| formula | symmetry | case | theory | remark | result |
|---|---|---|---|---|---|
| MgPd2Cu | Fm-3m | - | EAM (force field) | - | V/N 15.9 Å^3/atom |
| ordered TiS₀.₅SeTe₀.₅ | P3m1 | - | rVV10 | - | electronic density of states near the Fermi level (within about 0.2 eV) 0.405 states/eV per atom; isotropic shear modulus μ (Hill approximation) 20.88 GPa; VRH Young's modulus 52.61 GPa; elastic stiffness coefficient c11 99.57 GPa; elastic stiffness coefficient c12 26.96 GPa; elastic stiffness coefficient c13 15.39 GPa |
| HgPb₃Sn₂Te₆ | C2/m | - | r2SCAN meta-GGA | - | computed band gap 0.00 eV |
| B₂Co₂La | I4/mmm | -1% biaxial strain in the (001) plane | HSE06 hybrid DFT | without LO-TO splitting | highest phonon wavenumber at q = 0 (without LO–TO splitting) 630 cm⁻¹ |